compound, space group, case, method, remark, result, measured
orthorhombic V5Al (100) surface, Cmmm, film thickness 6.4 Å, GGA-PBEsol, -, WF 5.0 eV, -
monoclinic YLuO3, Cm, "barium-for-lutetium substitution (Ba_Lu) (site 2 of 3), substitution level 1/6", DD-r2SCANH, -, calculated occupied-unoccupied gap 3.198 eV; total spin magnetic moment of the cell 1 μB; largest local spin magnetic moment μ_spin 0.578 μB, -
orthorhombic Ca2MgPd2 (100) surface, Immm, film thickness 6.5 Å, r²SCAN, -, DOS near EF (about ±0.2 eV) 0.447 states/eV per atom, -
tetragonal K4InBr5, I4/m, -, HSE06, -, unit-cell parameter a 10.56 Å; c-axis lattice parameter 6.667 Å; crystal density 2.994 g/cm^3; avg. NN distance rNN 3.329 Å; average distance from Br to its 6 nearest neighbors 3.338 Å, -
In4AlGaP4Sb2, Cm, -, GGA-PBEsol, doubtful: it relaxed to a cell whose proportions differ from the given one's by over 8%, ΔHf -0.2 eV atom⁻¹, -
Mg2Ge3O8, C2/m, -, rigid-ion Morse (force field), -, Hill-averaged shear modulus GH 58.55 GPa; modulus of elasticity (Hill average) 156.6 GPa; Poisson's ratio (Hill) 0.337; longitudinal wave velocity of the polycrystalline aggregate 7.064 km/s; aggregate shear-wave velocity VS 3.502 km/s; elastic Debye temperature θD 533.5 K, -
ZrTi3Co4Ge4, Pm, -, PET-OMat-S (machine-learned potential), -, aggregate shear-wave velocity VS 3.175 km/s; elastic Debye temperature θD 434.1 K, -
monoclinic Sn3Ge5Te8, Cm, -, LDA, doubtful: it includes the strain energy of another functional's geometry, mixing energy relative to SnTe and GeTe in the Pnma structure 46.26 meV/atom, -
cubic Sc4SeS3, Pm-3m, "titanium-for-scandium substitution (Ti_Sc) (next to 6 S), substitution level 1/16", GGA-PBEsol, -, DOS near EF (about ±0.4 eV) 0.594 states/eV per atom, -
tetragonal plutonium ditelluride (101) surface, P4/nmm, film thickness 7.8 Å, GGA-PBEsol, -, magnetization M 1.7 μB per atom, -
cubic LiNbCoAl, F-43m, "titanium-for-niobium substitution (Ti_Nb), substitution level 1/16", r²SCAN, -, unit-cell parameter a 5.915 Å; average distance from the dopant site to its 8 nearest neighbors 2.552 Å; per-atom volume change ΔV/V0 -0.192 %, -
monoclinic Be2ZnCdSi4P8, C2, -, GGA-PBEsol, -, atomic volume 18 Å3/atom, -
WMo2S3Se3, P3m1, "neutral S-on-Mo antisite (next to 3 S and 3 Se), 36-atom cell", LDA, -, calculated occupied-unoccupied gap 0.000 eV; calculated largest energy gap near the Fermi level 0.209 eV, -
orthorhombic vanadium(II) sulfide, Pnma, -, MS-B86bl, -, R(589 nm) 52.19 %; refractive index n (λ = 589 nm) 3.198; optical constant k at λ = 589 nm 3.022; refractive index n (λ = 193 nm) 2.381; optical constant k at λ = 193 nm 1.778, -
Ni3AuZn2, P4/mmm, -, vdW-DF-cx, -, DOS near EF (about ±0.2 eV) 0.440 states/eV per atom, -
VSnPtSe6, Cm, -, HSE06+D3(BJ), -, calculated band gap Eg 0.0 eV, -
rhombohedral Rb2MnHgCl6, R-3, -, GGA-PBEsol, not the ground state, atomic volume 26 Å3/atom, -
monoclinic Ti4Zn2AlGa5, Cm, -, r2SCAN+D3(BJ)-ATM, doubtful: it includes the strain energy of another functional's geometry, mixing energy relative to Ti2ZnAl3 and Ti2ZnGa3 in the Cmmm structure -2.457 meV/atom, -
hexagonal HfZr7N8, P-6m2, -, MACE-MPA-0 (machine-learned potential), -, Hill-averaged shear modulus GH 140.5 GPa; modulus of elasticity (Hill average) 351.0 GPa; elastic stiffness coefficient c11 437.9 GPa; elastic stiffness coefficient c12 120.3 GPa; elastic stiffness coefficient c13 125.2 GPa; elastic stiffness coefficient c33 483.0 GPa, -
rhombohedral Ti2Au2C (10-11) surface, R-3m, film thickness 10.5 Å, PET-MAD-S 1.6 (machine-learned potential), -, γ_surf 1.8 J m-2, -
rutile GeO2, P42/mnm, "(100) surface, 8.9 Å film", r²SCAN, -, calculated smallest valence-to-conduction band gap at the same k-point 2.915 eV, "bulk GeO2 (rutile, P42/mnm): band gap = 4.6 eV"
monoclinic Y2ScIn3Se6, C2/m, -, MS1, -, calculated largest energy gap near the Fermi level 0.791 eV; calculated occupied-unoccupied gap 0.791 eV, -
Ca2Cu3, -, "thin film exposing the (10-10) face, with a thickness of about 11 Å", HSE06, doubtful, DOS near EF (about ±0.2 eV) 0.476 states/eV per atom, -
rhombohedral Hf2Ta3V2C7, R3m, "phosphorus-for-carbon substitution (P_C) (site 3 of 7), x_P = 14.3%", PBEsol+DMFT, -, largest long-lived d-shell local moment in the paramagnetic state 0.341 μB; max. instantaneous d moment 1.831 μB, -